First-principles data

Formula & Symmetry & System & Functional & Remark & Result \\
\hline
pristine GaAs(110) & - & etch step *AsH2 + *AsH → *As + AsH3(g) (AsH3 forming from AsH2 and a neighbouring AsH; once the site has reacted with 3 HF), in-plane cell area of 1.35 nm² & rev-vdW-DF2//r2SCAN+rVV10 & not checked against measurements; a better way to the gas may need less; the product's form varies between like surfaces; the reference surface relaxed to a lower form & desorption energy E$_{des}$ of the volatile product 0.84 eV \\
HfCp(NMe2)3 adsorbed on bare GaN(10-10) & - & coverage 0.55 × 10¹⁴ cm⁻², molecular state & ωB97M-V//r2SCAN+rVV10 & not checked against measurements; partly dissociated, with a bond stretched by over 18%; at best metastable, as a reacted form is lower in r2SCAN+rVV10 & adsorption energy (negative if bound) -4.00 eV \\
dimerized (100) surface of Si$_{0.5}$Ge$_{0.5}$ with (2×1) periodicity and one chlorine atom adsorbed on each dimer atom & - & surface Si atom (bonded to 2 Si and Ge, and to F of the adsorbate; 3.3 Å below the adsorbate-free surface's top heavy atom) beside reacted ClF3 (split into Cl (on Si) and 3 × F (on Si)), adsorbed at a surface density of 0.82 × 10¹⁴ per cm² & r2SCAN on r2SCAN+rVV10 geometries & one random arrangement of the alloy; other products may be lower & atoms-in-molecules (AIM) charge on Si in the ground state 0.96 e; final-state Bader charge of Si, including the core-hole charge 0.00 e \\
ordered Hf$_{0.5}$Zr$_{0.5}$O$_2$ & Pc, monoclinic & nearest-neighbor $\mathrm{Vac_{O}}$–$\mathrm{Vac_{O}}$ pair, two O sites: 2 Hf + 2 Zr at d̄ = 2.19 Å, and 2 Hf + 2 Zr at d̄ = 2.19 Å, M = 0 μB (q = 0), 1 μB (q = -1), metastable at q = 0 & DD-r2SCAN & one charge is never the lowest (negative U); the host also self-traps holes; such values missed their lab check & FWHM at 0 K of the luminescence from hole capture by a centre of charge -1 0.46 eV \\
the aqueous cleavage of the Si-N bond of Si(OH)3-NHSi(NH2)3 (a cluster model of silicon nitride) by water (helped by H3PO4) & - & 3 further explicit waters, etchant at 1 mol/L, associative path & ωB97M-V/SMD//B3LYP-D4 & this method missed its lab check; ωB97M-V's Si-N barriers are far below those from measured etch rates & Gibbs free energy barrier at 25 °C (largest rise from the reactants or any preceding minimum) 65.7 kJ mol⁻¹; log10 of the pseudo-first-order Eyring rate constant per bond in s⁻¹ at 25 °C and 1 mol/L etchant 1.3; Eyring log(k$_2$/M⁻¹ s⁻¹) per bond at 25 °C and infinite dilution 5.5 \\
reaction Rh(EtCp)(cod)* + O* → Rh(cyclo[CCH2CH2CHCHCH2CH2CH])(EtCp)* + OH* on Rh(211) precovered with 7.9 O per nm² & - & 1.78 nm² cell, cod: 1,5-cyclooctadiene & harmonic transition-state theory on RPBE//rev-vdW-DF2 & the layer rearranges into a higher form than its reference, and a lower one may exist; the barrier may be too high, as the path starts above the reactants' lowest state; the surface itself rearranges; may be too fast, as any rise to the separated fragments isn't counted & 200 °C forward rate constant per site at unit coverages, log10(k/s⁻¹) -7.7; 300 °C forward rate constant per site at unit coverages, log10(k/s⁻¹) -4.1; 400 °C forward rate constant per site at unit coverages, log10(k/s⁻¹) -1.6 \\
one Cl atom on free-standing graphene with a divacancy & - & - & rev-vdW-DF2 on r2SCAN+rVV10 geometries & barely checked against measurements & atomic binding energy at the strongest binding site (free-atom reference, exothermic positive) 1.54 eV; deepest-site binding energy relative to ½ Cl$_2$ (negative if favourable) -0.12 eV; relative stability vs an adatom on the pristine sheet at the deepest site (negative = more stable) -0.47 eV \\
adsorbed atomic H on (211)-oriented iridium precovered with 2.2 × 10¹⁴ EtCp ligands/cm² & - & A = 1.82 nm² & RPBE//rev-vdW-DF2 & the same calculation in rev-vdW-DF2 missed its lab check on clean surfaces; the clean surface's cell may differ in width & shift in adsorption energy vs. the clean surface (positive if weaker) 0.18 eV \\
amorphous SiO2 between Ru(0001) electrodes with 1.1 more O per nm² & - & O atom (bonded to 1 Si at 1.60 Å and 1 Ti at 1.82 Å with an angle of 155°; bonded to the added Ti; 3.8 Å into the amorphous SiO2 from the electrode's outer plane) at Ti on Si's site (2.6 Å into the amorphous SiO2 from the electrode's outer plane) in a stack & LAK ΔSCF on r2SCAN geometries & atoms' shifts narrowly missed their lab check; one small model of the interface & change in the same atom's O 1s binding energy on introducing the defect -1.34 eV \\
wurtzite-phase Al$_{0.67}$Sc$_{0.33}$N(0001) layer between two molybdenum (110) contacts held at the same potential & - & 8 cation planes thick, ordered alloy with zigzag chains of the rarer cation, bcc Mo strained to fit the film, abrupt single-domain model, with 1/3 N removed for each outermost cation at its top interface, polarized away from the top interface & PBEsol with a finer k-mesh on r2SCAN+rVV10 geometries & the same calculation in HSE06 missed its lab check & electron injection barrier at the electrode from which the polarization points away 0.62 eV; conduction-band offset from the electrode Fermi level (P toward the interface) 1.20 eV; hole Schottky barrier height with polarization pointing away from the interface 2.23 eV; depth of the valence-band maximum below the electrode Fermi level (P toward the interface) 1.65 eV \\
monoclinic Ga$_2$O$_3$ & - & nearest-neighbor $\mathrm{S_{O}}$–$\mathrm{Vac_{O}}$ pair, at O sites with 3 Ga neighbors (average 1.91 Å) and 3 Ga neighbors (average 1.91 Å), spin moment 0 μB in the +2 charge state and 1 μB in the +1 charge state, with the +2 charge state in a metastable structure & HISS & one charge is never the lowest (negative U); one vibration describes it poorly; from an extrapolated curve; such barriers missed their lab check, and real ones can be far lower & ΔE$_b$ for electron capture, q = +2 (classical, from potential energy curves along the configuration coordinate) 0.03 eV; Marcus barrier height for electron trapping at the defect with charge +2 0.02 eV \\
Ru & P63/mmc & randomly placed In atoms on Ru sites, 3.1 per 100 lattice sites & LDA on PBEsol geometries & - & Fermi-level DOS per atom 0.82 states/(eV atom) \\
monoclinic ZrO2 & P21/c & vanadium (V, which isn't a vacancy) on Zr's site, charge +2, spin 1/2, about C1 symmetry, nucleus: V with 6 O at 1.71 to 2.35 Å, part of the defect, 2.86 Å from the atom with the most spin & r2SCAN on HSE06 geometries & not checked against measurements; a lower, rearranged state exists & eQV_zz/h (⁵¹V) -4.24 MHz \\
HBr/TiO$_2$-terminated tetragonal SrTiO$_3$(001) (clean) & - & coverage 0.83 × 10¹⁴ cm⁻², molecular state & rev-vdW-DF2//r2SCAN+rVV10 & not checked against measurements; the real surface's reconstruction is left out; at best metastable, as a reacted form is lower in r2SCAN+rVV10 & adsorption energy (negative if bound) -0.32 eV \\
amorphous multicomponent oxide with In, Ga and Zn cations in a mole ratio of 10:1:1 & - & O atom (bonded to 3 In and 1 Ga; 3.46 Å from the defect) at an O vacancy holding two H (charge 0; as two H on metals; the missing O was bonded to 2 Ga and 1 Zn; nearest metals Ga at 1.6 Å, Ga at 2.1 Å, Zn at 2.1 Å, Ga at 3.2 Å and In at 3.5 Å) & LAK on r2SCAN geometries & such values missed their lab check; a learned potential made the glass; includes a lasting rearrangement of the glass & ¹⁷O C_Q 3.35 MHz \\
hydroxylated α-Al$_2$O$_3$(0001) surface with 15.3 bridging OH groups per nm² & - & band of the antisymmetric Mo-F stretch of F bonded to Mo (one mode per cell) at the reacting site after the step O-H* + O-MoF5* → (O)2MoF4* + HF (earlier: MoF6 binds at O-H and loses F as HF), simulation cell of 1.4 nm² & rev-vdW-DF2 & the product may have lower forms & d$_{avg}$ of the bonds involved in the stretching mode 1.944 Å \\